DFT results

| formula | symmetry | theory | remark | ΔH_mix relative to BaSi₂ (Pnma) and SrSi₂ (Pnma) [meV atom⁻¹] |
|---|---|---|---|---|
| BaSr7Si16 | Pm | LDA | doubtful: it includes the strain energy of another functional's geometry | 11.41 |